DFT results

With r2SCAN+SOC, we obtain for Ir2Pd2CoNi3Si4 (Fmm2) (+0.75% shear deformation between [010] and [100]) a D(E) averaged from about 0.4 eV below to about 0.4 eV above EF of 0.492 states/eV per atom. Calculations on FeCo2B (Pnma) (-1% biaxial strain parallel to (100)) with DFT (r2SCAN) yield a D(E) averaged from about 0.4 eV below to about 0.4 eV above EF of 0.699 states/eV per atom, a DOS spin polarization near EF of -60.15 % and a maximum site-projected spin moment of 2.738 μB. With rev-vdW-DF2, we obtain for CrV2CN2 (Fmmm) a D(E) averaged from about 0.4 eV below to about 0.4 eV above EF of 0.759 states/eV per atom and a maximum site-projected spin moment of 1.293 μB. Calculations on Cr6Al2GaB6 (C2/m) with DFT (LDA) yield a D(E) averaged from about 0.4 eV below to about 0.4 eV above EF of 0.603 states/eV per atom. Calculations on Ag12CuIn3 (P4/mmm) with SOGGA yield a D(E) averaged from about 0.4 eV below to about 0.4 eV above EF of 0.289 states/eV per atom. Calculations on Ti8Fe6IrPt (I4/mmm) with HISS yield a D(E) averaged from about 0.4 eV below to about 0.4 eV above EF of 0.304 states/eV per atom. With r2SCAN+D3(BJ), we obtain for AuGa2Sb3As6 (P3m1) a D(E) averaged from about 0.4 eV below to about 0.4 eV above EF of 0.324 states/eV per atom. Calculations on Ba2RuNbO6 (P4/mmm) (33% unlike-species pairs, P4/mmm ordering) with DFT (PBEsol) yield a D(E) averaged from about 0.4 eV below to about 0.4 eV above EF of 0.328 states/eV per atom, a DOS spin polarization near EF of -13.22 %, a maximum site-projected spin moment of 0.542 μB and a configurational energy (Fm-3m ordering taken as zero) of 40.17 meV per atom. With DFT (r2SCAN), we obtain for Y4RuNi3 (I4/mmm) (42% unlike-species pairs, I4/mmm ordering) a D(E) averaged from about 0.4 eV below to about 0.4 eV above EF of 0.601 states/eV per atom and a configurational energy (P4/mmm ordering taken as zero) of 10.47 meV per atom. With DFT (r2SCAN), we obtain for FePtCo14 (Amm2) a D(E) averaged from about 0.4 eV below to about 0.4 eV above EF of 0.756 states/eV per atom, a DOS spin polarization near EF of -66.05 % and a maximum site-projected spin moment of 3.029 μB. Calculations on Ca3RuFe2O9 (P4/mmm) with DFT (r2SCAN) yield a D(E) averaged from about 0.4 eV below to about 0.4 eV above EF of 0.225 states/eV per atom, a DOS spin polarization near EF of 1.34 % and a maximum site-projected spin moment of 3.365 μB. With DFT (r2SCAN), we obtain for CuPt-type CuGaS2 a D(E) averaged from about 0.4 eV below to about 0.4 eV above EF of 0.118 states/eV per atom and a configurational energy (P-4m2 ordering taken as zero) of 85.93 meV per atom. With DFT (PBEsol), we obtain for Ta6S (P-1) a D(E) averaged from about 0.4 eV below to about 0.4 eV above EF of 0.647 states/eV per atom, a Hill shear modulus of 80.35 GPa, a VRH-averaged elastic modulus E of 214.0 GPa, a VRH Poisson's ratio of 0.332, a longitudinal acoustic velocity (polycrystalline average) of 4.539 km s⁻¹ and a polycrystalline shear wave velocity of 2.278 km s⁻¹. Calculations on CoPtPdCu (P4mm) (spins parallel) with LDA (VWN) yield a D(E) averaged from about 0.4 eV below to about 0.4 eV above EF of 0.911 states/eV per atom, a DOS spin polarization near EF of -45.44 % and a maximum site-projected spin moment of 1.923 μB. Calculations on ordered Ge2.5Si2.5C2 (R3m) with GFN1-xTB (tight binding) yield a D(E) averaged from about 0.4 eV below to about 0.4 eV above EF of 0.138 states/eV per atom. With DFT (LDA), we obtain for Mn2Au5 (C2/m) (no spin) a D(E) averaged from about 0.4 eV below to about 0.4 eV above EF of 0.934 states/eV per atom and a total energy relative to the ferromagnetically initialized calculation of 641.0 meV per Mn atom.